Formula; System; Theory; Remark; Result
shorted capacitor of wurtzite AlN (0001) on Pt(111) and under Ti-ended TiN(111); 8 cation planes thick, fcc Pt and rock-salt TiN strained to fit the film, abrupt single-domain model, polarized toward the top interface; PBEsol on r2SCAN+rVV10 geometries; "not checked against measurements; an electrode reconstructed"; out-of-plane electric field in the film (negative if it opposes the polarization) -4.6 MV/cm
amorphous In-Zn oxide (In:Zn = 2:1); O atom (bonded to 3 In at 2.11 to 2.20 Å), defect-free, quenched sample 4; LAK on r2SCAN geometries; "such values missed their lab check; a learned potential made the glass"; quadrupole coupling C_Q of ¹⁷O -1.55 MHz